aqueous complexation of [Sn(H₂O)₅]²⁺ by C₆H₅N₃ yielding [Sn(C₆H₅N₃)(H₂O)₃]²⁺ + 2 H₂O, ligand, in any protonation state: benzotriazole; PBE0-D3(BJ)/SMD//B3LYP-D4 with no outer waters (remark: the same calculation in ωB97M-V/SMD missed its lab check; the method's mean absolute error on like measurements is 8.8 log units); log₁₀ K_bind (25 °C) 0.3